First-principles data

| Compound | Symmetry | Case | Method | Result |
|---|---|---|---|---|
| Cs2Li2ThO4 | C2/m | constrained to the Rb2Li2ThO4 lattice | r2SCAN0 | calculated minimum direct band gap 5.118 eV |
| YAl2 | P6/mmm | biaxially strained by +2% in the (0001) plane, cell otherwise fixed | MACE-MPA-0 (machine-learned potential) | E(ε) − E(0) 9.911 meV atom⁻¹; mean in-plane stress σ_∥ (positive = tensile) 3.627 GPa |
| KRhO2 | P6_3/mmc | - | DFT (PBEsol) | Debye temperature from elastic constants 493.4 K |
| TaPtCu4 | F-43m | - | r2SCAN+rVV10 | heat of formation -0.21 eV per atom |
| BeHg2Zn2Se5 | I-4m2 | under uniaxial strain of +2.4% in the [100] direction, other dimensions fixed | HSE06 hybrid DFT | lowest q = 0 optical phonon frequency ν_opt (minus sign if imaginary) 27.18 cm-1 |
| NaCuC2 | P4/mmm | uniaxially strained by +1% along [100] | DFT-LDA | calculated minimum direct band gap 1.092 eV |
| AgGaP2Se5S | P1 | - | r2SCAN+D3(BJ) | heat of formation -0.30 eV per atom |
| Sc6TaSbO2 | Fm-3m | - | HSE12s | lowest q = 0 optical phonon frequency ν_opt (minus sign if imaginary) 80.01 cm-1 |